BEEF-vdW run on intermetallic Rh6ZnAgGa4 in I4/mmm, No. 139 finished: density of electronic states g(E) within roughly 0.4 eV on either side of the Fermi level = 0.374 states/eV per atom, E_mix (ref. Rh3ZnGa2 and Rh3AgGa2, both P4/mmm) = 14.67 meV/atom
HSE06 run on intermetallic MgHfZnGa in Pmmm, No. 47, +1.5% biaxial strain in the (010) plane finished: lowest optical-branch frequency at the BZ center (negative for an imaginary mode) = 120.0 cm⁻¹
vdW-DF-cx run on Mg3NSb in Pm-3m, No. 221, +1.6% biaxial strain in the (001) plane finished: strain energy per atom = 4.450 meV/atom, average in-plane stress (tensile positive) = 2.501 GPa
r2SCAN run on titanium cobalt silicide TiCoSi in P4/nmm, No. 129 finished: cell volume per atom = 13 Å³/atom